formula & symmetry & system & functional & result \\
\hline
Ni2SiO4 & Fd-3m & Ni 2p3/2 core level & hybrid DFT (HSE06) & EB referred to the valence-band maximum (VBM) 851.74 eV \\
Pb2NbO8Se2Cl & P21 & - & DFT (r2SCAN) & maximum Pockels coefficient r_max 7.32 pm/V; (n³r)_max 72.3 pm/V; largest n³r divided by the dielectric constant along the field 2.50 pm/V \\
Ta2TiMg2N6 & C2/m & free carriers (electrons) & HSE06+SOC & Seebeck coefficient α for a doping density of 1e+18/cm³ at 900 K -658 uV/K; Seebeck coefficient α for a doping density of 1e+19/cm³ at 900 K -461 uV/K; Seebeck coefficient α for a doping density of 1e+20/cm³ at 900 K -274 uV/K; Seebeck coefficient α for a doping density of 1e+21/cm³ at 900 K -117 uV/K \\
Pt2LaB & P6222 & - & PBEsol+SOC & ρa(300 K) 77 micro-ohm cm; resistivity parallel to c at 300 K 42 micro-ohm cm \\